DFT results

According to BEEF-vdW, YCu2Si2 (yttrium copper silicide) (space group I4/mmm, #139) has an electronic density of states near the Fermi level (within about 0.2 eV) of 0.235 states/eV per atom.